Relaxed structures from a DFT study of interstitial Cu at the Ga core of the 30° Shockley partial in GaP (F-43m)

They can include metastable forms and reference structures, such as a clean host or a free molecule. Learned potentials proposed many of the starting structures, and made any amorphous part.

The defect in the perfect supercell (CuGa288P288, charge +3), relaxed in r2SCAN:
577
Lattice="20.0321 -18.8864 0 20.0321 18.8864 0 0 0 15.4207" pbc="T T T"
Ga 18.926 -15.741 1.921
P 18.924 -13.379 1.919
P 25.598 -13.384 1.919
Ga 14.472 -12.592 1.921
Ga 21.149 -12.596 1.92
P 14.472 -10.231 1.919
P 21.148 -10.233 1.919
P 27.816 -10.24 1.919
Ga 23.372 -9.451 1.919
Ga 10.02 -9.445 1.921
Ga 16.696 -9.447 1.92
P 10.021 -7.084 1.919
P 16.697 -7.084 1.919
P 23.368 -7.087 1.919
P 30.053 -7.121 1.919
Ga 12.245 -6.299 1.92
Ga 18.92 -6.299 1.92
Ga 25.588 -6.302 1.919
Ga 32.33 -6.337 1.919
Cu 30.049 -4.732 1.927
P 5.57 -3.937 1.919
P 12.246 -3.937 1.919
P 18.921 -3.937 1.919
P 25.581 -3.941 1.919
P 32.308 -3.925 1.919
Ga 7.795 -3.153 1.92
Ga 14.471 -3.153 1.92
Ga 21.143 -3.149 1.92
Ga 27.773 -3.112 1.92
Ga 34.569 -3.128 1.921
P 1.119 -0.789 1.92
P 7.795 -0.79 1.919
P 14.472 -0.79 1.919
P 21.146 -0.788 1.919
P 27.824 -0.767 1.919
P 34.506 -0.777 1.92
Ga 3.345 -0.005 1.92
Ga 10.021 -0.007 1.92
Ga 16.696 -0.005 1.92
Ga 23.368 0.002 1.92
Ga 30.051 0.012 1.92
Ga 36.739 0.003 1.921
P 3.343 2.358 1.919
P 10.021 2.356 1.919
P 16.698 2.358 1.919
P 23.373 2.362 1.919
P 30.052 2.368 1.92
P 36.731 2.363 1.92
Ga 5.569 3.139 1.92
Ga 12.246 3.138 1.92
Ga 18.922 3.144 1.92
Ga 25.596 3.15 1.92
Ga 32.28 3.15 1.921
P 12.248 5.502 1.919
P 18.924 5.506 1.919
P 25.6 5.51 1.92
P 32.278 5.51 1.92
Ga 7.792 6.278 1.92
Ga 14.474 6.285 1.92
Ga 21.149 6.292 1.92
Ga 27.825 6.295 1.921
P 14.476 8.65 1.919
P 21.15 8.655 1.919
P 27.827 8.656 1.92
Ga 10.02 9.365 1.92
Ga 16.703 9.435 1.92
Ga 23.375 9.441 1.921
P 16.702 11.799 1.919
P 23.376 11.803 1.92
Ga 18.929 12.587 1.921
Ga 25.602 12.588 1.921
P 18.927 14.95 1.92
Ga 21.154 15.735 1.921
P 20.037 -16.527 3.847
Ga 22.263 -15.744 3.848
P 15.585 -13.377 3.847
P 22.261 -13.381 3.847
Ga 17.811 -12.594 3.848
Ga 24.486 -12.6 3.848
P 11.133 -10.23 3.847
P 17.81 -10.232 3.847
P 24.484 -10.236 3.847
Ga 13.358 -9.446 3.848
Ga 20.034 -9.448 3.848
P 13.359 -7.084 3.847
P 20.034 -7.085 3.846
P 26.694 -7.092 3.847
Ga 8.908 -6.299 3.848
Ga 15.583 -6.3 3.848
Ga 22.256 -6.299 3.849
P 8.908 -3.937 3.847
P 15.584 -3.937 3.846
P 22.256 -3.936 3.847
Ga 4.458 -3.152 3.848
Ga 11.133 -3.153 3.848
Ga 17.807 -3.151 3.847
P 4.457 -0.789 3.847
P 11.134 -0.791 3.846
P 17.81 -0.789 3.846
P 24.483 -0.785 3.847
P 31.166 -0.767 3.848
P 37.845 -0.787 3.848
Ga 0.008 -0.003 3.849
Ga 6.682 -0.006 3.848
Ga 13.359 -0.007 3.847
Ga 20.032 -0.002 3.848
P 6.682 2.357 3.847
P 13.36 2.356 3.846
P 20.035 2.36 3.847
P 26.711 2.366 3.848
P 33.392 2.365 3.848
Ga 8.908 3.138 3.848
Ga 15.585 3.141 3.847
Ga 22.259 3.147 3.848
Ga 35.62 3.148 3.849
Ga 28.937 3.151 3.85
P 8.908 5.502 3.847
P 15.586 5.504 3.847
P 22.262 5.508 3.847
P 28.939 5.511 3.848
Ga 11.135 6.277 3.849
Ga 17.811 6.289 3.848
Ga 24.486 6.295 3.848
Ga 31.165 6.295 3.849
P 17.813 8.653 3.847
P 24.488 8.656 3.847
Ga 13.367 9.427 3.849
Ga 20.038 9.439 3.848
Ga 26.713 9.441 3.848
P 20.039 11.802 3.848
P 26.714 11.803 3.847
Ga 15.598 12.583 3.849
Ga 22.265 12.587 3.848
P 22.264 14.95 3.847
Ga 26.707 -9.459 3.853
Ga 28.912 -6.337 3.892
P 28.924 -3.925 3.873
P 35.625 -3.94 3.856
Ga 24.474 -3.143 3.851
Ga 31.19 -3.112 3.892
Ga 26.702 0.008 3.851
Ga 33.399 0.007 3.854
P 11.139 8.646 3.856
P 13.37 11.794 3.862
Ga 17.822 15.738 3.85
Ga 18.925 -15.742 5.776
P 18.923 -13.379 5.775
P 25.6 -13.382 5.774
Ga 14.472 -12.592 5.776
Ga 21.148 -12.596 5.776
P 14.472 -10.231 5.774
P 21.147 -10.233 5.774
P 27.825 -10.237 5.777
Ga 10.02 -9.445 5.776
Ga 16.696 -9.447 5.775
Ga 23.371 -9.45 5.777
P 10.021 -7.084 5.774
P 16.697 -7.084 5.774
P 23.369 -7.086 5.775
P 30.061 -7.093 5.79
Ga 12.245 -6.299 5.775
Ga 18.92 -6.299 5.775
Ga 25.59 -6.303 5.784
Ga 32.284 -6.303 5.783
P 5.57 -3.937 5.775
P 12.246 -3.937 5.774
P 18.921 -3.937 5.774
P 25.587 -3.939 5.775
P 32.288 -3.942 5.79
Ga 7.795 -3.153 5.776
Ga 14.471 -3.153 5.775
Ga 21.143 -3.149 5.776
Ga 27.79 -3.126 5.831
Ga 34.514 -3.144 5.782
P 1.119 -0.789 5.775
P 7.795 -0.79 5.774
P 14.472 -0.79 5.774
P 21.147 -0.788 5.774
P 27.825 -0.775 5.775
P 34.506 -0.785 5.778
Ga 3.345 -0.005 5.776
Ga 10.021 -0.007 5.775
Ga 16.696 -0.005 5.775
Ga 23.369 0.001 5.777
Ga 30.052 0.009 5.784
Ga 36.734 0 5.777
P 3.344 2.358 5.774
P 10.021 2.356 5.774
P 16.698 2.358 5.774
P 23.373 2.362 5.775
P 30.052 2.366 5.776
P 36.731 2.361 5.775
Ga 5.569 3.14 5.776
Ga 12.247 3.138 5.775
Ga 18.922 3.144 5.775
Ga 32.279 3.15 5.778
Ga 25.596 3.15 5.777
P 12.248 5.501 5.776
P 18.924 5.506 5.774
P 25.6 5.511 5.775
P 32.278 5.51 5.775
Ga 7.793 6.284 5.776
Ga 14.474 6.286 5.776
Ga 21.148 6.292 5.775
Ga 27.825 6.296 5.776
P 14.476 8.65 5.777
P 21.15 8.655 5.775
P 27.827 8.657 5.775
Ga 10.018 9.427 5.782
Ga 16.701 9.436 5.776
Ga 23.375 9.441 5.776
P 16.703 11.8 5.777
P 23.376 11.803 5.775
Ga 18.929 12.587 5.776
Ga 25.602 12.588 5.776
P 18.927 14.95 5.777
Ga 21.154 15.736 5.776
P 20.037 -16.527 7.702
Ga 22.263 -15.744 7.703
P 15.585 -13.378 7.702
P 22.262 -13.381 7.702
Ga 17.81 -12.594 7.703
Ga 24.487 -12.598 7.703
P 11.133 -10.23 7.702
P 17.81 -10.232 7.702
P 24.486 -10.234 7.702
Ga 26.71 -9.452 7.705
Ga 13.358 -9.446 7.703
Ga 20.034 -9.448 7.703
P 13.359 -7.084 7.702
P 20.034 -7.085 7.702
P 26.711 -7.088 7.704
Ga 8.908 -6.299 7.703
Ga 15.583 -6.3 7.703
Ga 22.256 -6.299 7.704
Ga 28.933 -6.303 7.71
P 8.908 -3.937 7.702
P 15.584 -3.937 7.702
P 22.257 -3.937 7.702
P 28.944 -3.94 7.71
P 35.621 -3.937 7.705
Ga 4.458 -3.152 7.703
Ga 11.133 -3.153 7.703
Ga 17.807 -3.152 7.703
Ga 24.477 -3.147 7.708
Ga 31.167 -3.143 7.711
P 4.457 -0.789 7.702
P 11.134 -0.791 7.702
P 17.81 -0.789 7.702
P 24.485 -0.786 7.702
P 31.167 -0.784 7.705
P 37.845 -0.788 7.703
Ga 0.007 -0.003 7.704
Ga 6.683 -0.006 7.703
Ga 13.359 -0.007 7.703
Ga 20.033 -0.002 7.703
Ga 26.706 0.006 7.709
Ga 33.394 0.003 7.706
P 6.682 2.357 7.702
P 13.36 2.356 7.702
P 20.035 2.36 7.702
P 26.712 2.365 7.703
P 33.392 2.362 7.703
Ga 8.908 3.139 7.703
Ga 15.584 3.141 7.703
Ga 22.259 3.147 7.703
Ga 35.618 3.147 7.704
Ga 28.937 3.151 7.705
P 8.908 5.503 7.702
P 15.586 5.504 7.702
P 22.262 5.508 7.702
P 28.939 5.511 7.703
Ga 11.133 6.284 7.704
Ga 17.811 6.29 7.703
Ga 24.486 6.295 7.703
Ga 31.164 6.295 7.704
P 11.136 8.649 7.704
P 17.813 8.653 7.703
P 24.488 8.656 7.702
Ga 13.361 9.434 7.704
Ga 20.038 9.439 7.703
Ga 26.713 9.441 7.703
P 13.363 11.799 7.706
P 20.039 11.802 7.703
P 26.715 11.803 7.702
Ga 15.59 12.587 7.704
Ga 22.265 12.587 7.704
P 22.265 14.95 7.703
Ga 17.816 15.737 7.705
Ga 18.924 -15.742 9.631
P 18.924 -13.379 9.63
P 25.601 -13.382 9.629
Ga 14.471 -12.593 9.631
Ga 21.148 -12.596 9.63
P 14.472 -10.231 9.63
P 21.148 -10.233 9.629
P 27.826 -10.236 9.629
Ga 10.02 -9.445 9.631
Ga 16.696 -9.447 9.63
Ga 23.372 -9.449 9.63
P 10.021 -7.084 9.63
P 16.696 -7.085 9.629
P 23.372 -7.085 9.629
P 30.054 -7.088 9.63
Ga 12.245 -6.299 9.631
Ga 18.92 -6.299 9.63
Ga 25.594 -6.299 9.63
Ga 32.279 -6.3 9.63
P 5.57 -3.937 9.63
P 12.246 -3.937 9.629
P 18.921 -3.937 9.629
P 25.597 -3.936 9.63
P 32.282 -3.937 9.63
Ga 7.795 -3.152 9.631
Ga 14.47 -3.153 9.63
Ga 21.143 -3.149 9.63
Ga 27.818 -3.145 9.631
Ga 34.508 -3.148 9.631
P 1.119 -0.789 9.63
P 7.795 -0.79 9.629
P 14.472 -0.791 9.629
P 21.147 -0.788 9.629
P 27.825 -0.785 9.63
P 34.506 -0.787 9.63
Ga 3.345 -0.005 9.631
Ga 10.021 -0.007 9.63
Ga 16.696 -0.005 9.63
Ga 23.369 0.001 9.63
Ga 30.05 0.004 9.631
Ga 36.733 -0.001 9.631
P 3.344 2.358 9.63
P 10.021 2.356 9.629
P 16.698 2.357 9.629
P 23.373 2.362 9.63
P 30.052 2.363 9.63
P 36.731 2.36 9.63
Ga 5.569 3.141 9.63
Ga 12.246 3.139 9.63
Ga 18.922 3.144 9.63
Ga 25.596 3.15 9.631
Ga 32.278 3.149 9.631
P 12.248 5.502 9.629
P 18.924 5.506 9.63
P 25.6 5.511 9.63
P 32.278 5.509 9.63
Ga 7.794 6.286 9.63
Ga 14.473 6.287 9.63
Ga 21.148 6.292 9.631
Ga 27.825 6.296 9.631
P 14.474 8.651 9.629
P 21.15 8.655 9.63
P 27.826 8.657 9.63
Ga 10.019 9.433 9.63
Ga 16.7 9.437 9.63
Ga 23.375 9.441 9.631
P 16.701 11.801 9.63
P 23.377 11.803 9.63
Ga 18.927 12.587 9.631
Ga 25.602 12.588 9.631
P 18.927 14.95 9.63
Ga 21.153 15.735 9.631
P 20.037 -16.527 11.557
Ga 22.263 -15.744 11.558
P 15.585 -13.378 11.557
P 22.262 -13.381 11.557
Ga 17.81 -12.594 11.558
Ga 24.487 -12.598 11.557
P 11.133 -10.23 11.557
P 17.81 -10.232 11.557
P 24.486 -10.234 11.556
Ga 26.71 -9.452 11.555
Ga 13.358 -9.446 11.558
Ga 20.034 -9.448 11.557
P 13.359 -7.084 11.557
P 20.034 -7.085 11.556
P 26.711 -7.088 11.555
Ga 8.908 -6.299 11.558
Ga 15.583 -6.3 11.558
Ga 22.256 -6.299 11.556
Ga 28.933 -6.303 11.55
P 8.908 -3.937 11.557
P 15.584 -3.937 11.557
P 22.257 -3.937 11.556
P 28.944 -3.94 11.55
P 35.621 -3.937 11.555
Ga 4.458 -3.152 11.558
Ga 11.133 -3.153 11.558
Ga 17.807 -3.152 11.558
Ga 24.477 -3.147 11.553
Ga 31.167 -3.143 11.551
P 4.457 -0.789 11.557
P 11.134 -0.791 11.557
P 17.81 -0.789 11.557
P 24.485 -0.786 11.557
P 31.167 -0.785 11.556
P 37.845 -0.788 11.557
Ga 0.007 -0.003 11.558
Ga 6.682 -0.006 11.558
Ga 13.359 -0.007 11.558
Ga 20.033 -0.002 11.557
Ga 26.706 0.006 11.553
Ga 33.393 0.002 11.556
P 6.682 2.357 11.557
P 13.36 2.356 11.556
P 20.035 2.36 11.557
P 26.712 2.365 11.557
P 33.392 2.362 11.557
Ga 8.908 3.139 11.557
Ga 15.584 3.141 11.557
Ga 22.259 3.147 11.558
Ga 35.618 3.147 11.558
Ga 28.937 3.151 11.557
P 8.908 5.503 11.556
P 15.586 5.504 11.556
P 22.262 5.508 11.557
P 28.939 5.511 11.557
Ga 11.133 6.284 11.556
Ga 17.811 6.29 11.558
Ga 24.486 6.295 11.558
Ga 31.164 6.295 11.558
P 11.136 8.649 11.554
P 17.812 8.653 11.556
P 24.488 8.656 11.557
Ga 13.361 9.434 11.556
Ga 20.038 9.439 11.558
Ga 26.713 9.441 11.559
P 13.363 11.798 11.553
P 20.039 11.802 11.557
P 26.714 11.803 11.558
Ga 15.589 12.587 11.557
Ga 22.264 12.587 11.558
P 22.264 14.95 11.557
Ga 17.816 15.737 11.557
Ga 27.792 -3.126 13.433
Ga 18.925 -15.742 13.486
P 18.923 -13.379 13.485
P 25.6 -13.383 13.484
Ga 14.472 -12.592 13.486
Ga 21.148 -12.596 13.485
P 14.472 -10.231 13.485
P 21.148 -10.233 13.484
P 27.825 -10.237 13.482
Ga 23.371 -9.45 13.483
Ga 10.02 -9.445 13.486
Ga 16.696 -9.447 13.486
P 10.021 -7.084 13.485
P 16.697 -7.084 13.484
P 23.369 -7.086 13.483
P 30.061 -7.093 13.469
Ga 12.245 -6.299 13.486
Ga 18.92 -6.299 13.485
Ga 25.591 -6.303 13.477
Ga 32.284 -6.303 13.477
P 5.57 -3.937 13.485
P 12.246 -3.937 13.485
P 18.921 -3.937 13.484
P 25.588 -3.939 13.484
P 32.288 -3.942 13.47
Ga 7.795 -3.153 13.486
Ga 14.471 -3.153 13.485
Ga 21.143 -3.149 13.484
Ga 34.514 -3.145 13.479
P 1.119 -0.789 13.485
P 7.795 -0.79 13.485
P 14.472 -0.79 13.484
P 21.147 -0.788 13.484
P 27.825 -0.776 13.484
P 34.507 -0.785 13.483
Ga 3.345 -0.005 13.486
Ga 10.021 -0.007 13.485
Ga 16.696 -0.005 13.485
Ga 23.369 0.001 13.484
Ga 30.052 0.009 13.478
Ga 36.734 0 13.485
P 3.344 2.358 13.484
P 10.021 2.356 13.484
P 16.698 2.358 13.484
P 23.373 2.362 13.485
P 30.052 2.366 13.484
P 36.731 2.361 13.485
Ga 5.569 3.14 13.485
Ga 12.246 3.138 13.485
Ga 18.922 3.144 13.485
Ga 32.279 3.15 13.485
Ga 25.596 3.15 13.485
P 12.248 5.502 13.482
P 18.924 5.506 13.485
P 25.6 5.51 13.485
P 32.278 5.51 13.485
Ga 7.793 6.284 13.484
Ga 14.474 6.286 13.484
Ga 21.148 6.292 13.486
Ga 27.825 6.295 13.486
P 14.475 8.65 13.482
P 21.15 8.655 13.485
P 27.827 8.656 13.485
Ga 10.017 9.427 13.478
Ga 16.701 9.436 13.485
Ga 23.375 9.44 13.486
P 16.702 11.8 13.482
P 23.376 11.803 13.485
Ga 18.929 12.586 13.485
Ga 25.602 12.588 13.486
P 18.927 14.949 13.483
Ga 21.153 15.735 13.486
P 20.037 -16.527 15.412
Ga 22.263 -15.744 15.413
P 15.585 -13.377 15.412
P 22.261 -13.381 15.412
Ga 17.811 -12.594 15.413
Ga 24.486 -12.6 15.412
P 11.133 -10.23 15.413
P 17.81 -10.232 15.412
P 24.484 -10.236 15.411
Ga 26.707 -9.459 15.407
Ga 13.358 -9.446 15.413
Ga 20.034 -9.448 15.413
P 13.359 -7.084 15.412
P 20.034 -7.085 15.412
P 26.695 -7.092 15.411
Ga 8.907 -6.299 15.414
Ga 15.583 -6.3 15.413
Ga 22.256 -6.299 15.411
Ga 28.913 -6.337 15.369
P 8.908 -3.937 15.412
P 15.584 -3.937 15.412
P 22.256 -3.936 15.412
P 28.925 -3.925 15.387
P 35.625 -3.94 15.404
Ga 4.458 -3.152 15.414
Ga 11.133 -3.153 15.413
Ga 17.808 -3.151 15.413
Ga 24.474 -3.144 15.41
Ga 31.191 -3.112 15.369
P 4.457 -0.789 15.412
P 11.134 -0.791 15.412
P 17.81 -0.789 15.412
P 24.483 -0.785 15.412
P 31.166 -0.767 15.412
P 37.845 -0.787 15.412
Ga 0.008 -0.003 15.413
Ga 6.682 -0.006 15.413
Ga 13.359 -0.007 15.413
Ga 20.033 -0.002 15.413
Ga 26.702 0.008 15.41
Ga 33.399 0.007 15.408
P 6.682 2.357 15.412
P 13.36 2.356 15.412
P 20.035 2.36 15.412
P 26.711 2.366 15.412
P 33.392 2.365 15.412
Ga 8.908 3.138 15.413
Ga 15.585 3.141 15.413
Ga 22.259 3.147 15.413
Ga 35.62 3.148 15.413
Ga 28.937 3.151 15.412
P 8.908 5.502 15.411
P 15.586 5.504 15.412
P 22.262 5.508 15.412
P 28.939 5.511 15.413
Ga 11.135 6.278 15.411
Ga 17.811 6.289 15.413
Ga 24.486 6.295 15.413
Ga 31.165 6.295 15.414
P 11.139 8.646 15.403
P 17.813 8.653 15.412
P 24.488 8.656 15.413
Ga 13.367 9.427 15.411
Ga 20.038 9.439 15.413
Ga 26.713 9.441 15.414
P 13.37 11.794 15.397
P 20.039 11.802 15.412
P 26.714 11.803 15.413
Ga 15.598 12.583 15.412
Ga 22.265 12.587 15.414
P 22.264 14.95 15.413
Ga 17.822 15.738 15.412
